| compound | symmetry | case | method | remark | result |
|---|---|---|---|---|---|
| HfWN2 | P-6m2 | - | GGA-PBEsol | - | atomic volume 10.6 Å^3/atom |
| FeCo4Ni3 | P3m1 | +5.4% shear strain between [11-20] and [1-100] | GGA-PBEsol | - | electronic DOS in a window of about ±0.2 eV centered on the Fermi energy 1.055 states/eV per atom; spin polarization near the Fermi level -66.69 %; maximum local spin moment 2.383 Bohr magnetons; strain energy 5.627 meV per atom; shear stress 2.792 GPa |
| In4Cr3FeO8 | R-3m | - | PBE+U | - | atomic volume 13.4 Å^3/atom |
| AsMnO3 | I4mm | on the lattice of SbMnO3 | GGA-PBE | - | electronic DOS in a window of about ±0.4 eV centered on the Fermi energy 0.193 states/eV per atom; spin polarization near the Fermi level 66.60 %; maximum local spin moment 4.387 Bohr magnetons |
| AlB5N6 | Cm | 16 GPa | GFN1-xTB (tight binding) | - | atomic volume 6.5 Å^3/atom |
| Ba2SnZrO6 | P4/mmm | - | GGA-PBEsol | - | mass density 6.682 g/cm^3; nearest-neighbor distance averaged over all atoms 2.243 angstrom; lattice parameter a 4.175 angstrom; length of lattice vector c 8.278 angstrom; mean distance d_avg of the 6 nearest atoms from the Sn site 2.075 angstrom |
| 1T-SnSSe | - | 1 GPa | PBE+D3(BJ) | without LO-TO splitting | highest optical phonon frequency at Γ 308 cm-1 |
| TiOSe | F-43m | - | GGA-PBE | without LO-TO splitting | highest optical phonon frequency at Γ 262 cm-1 |
| AlB2-type ZrB2 | - | - | PBE+SOC | - | electronic DOS in a window of about ±0.2 eV centered on the Fermi energy 0.100 states/eV per atom |
| ordered Zr0.25Hf0.75O2 | Cmmm | - | r²SCAN | - | formation energy from the elements -3.74 eV atom⁻¹ |
| Mg2ZrTiO6 | I4mm | at 5 GPa | GGA-PBE | - | ΔH relative to P4/mmm -252.1 meV per atom |
| ordered Al0.5Ga1.5O3 | Pm | - | GGA-PBEsol | - | lattice parameter a 5.427 angstrom; unit-cell edge length b 3.115 angstrom; length of lattice vector c 6.204 angstrom; mass density 5.494 g/cm^3; nearest-neighbor distance averaged over all atoms 1.915 angstrom; interaxial angle β in the conventional cell 106.9 ° |
| ordered In0.25Ga0.75S | P3m1 | - | rev-vdW-DF2 | - | formation energy from the elements -0.68 eV atom⁻¹ |
| ScInO3 | R32 | - | SevenNet-0 (machine-learned potential) | - | formation energy from the elements -2.56 eV atom⁻¹ |
| Sc6BSnSi | P-6 | - | BLYP | - | computed VBM–CBM gap 0.00 eV |
| IrPt4Al7 | P2/m | at 16 GPa | PET-OMAD-S (machine-learned potential) | - | atomic volume 15.4 Å^3/atom |